DFT results

Within SG4, RaPtCl6 (space group R-3m) (-0.75% biaxial strain in the (0001) plane) is found to have an energy at which optical absorption first reaches 10 per micrometre of 2.392 eV, a reflectance at 589 nm of 21.99 %, a refractive index n (λ = 589 nm) of 2.756, an optical constant k at λ = 589 nm of 0.154, a refractive index n (λ = 193 nm) of 1.798 and an optical constant k at λ = 193 nm of 0.344.

B3N2As (space group R32) (-0.75% (0001) biaxial strain) was studied in hybrid DFT (HSE06), where its theoretical Eg equals 1.83 eV.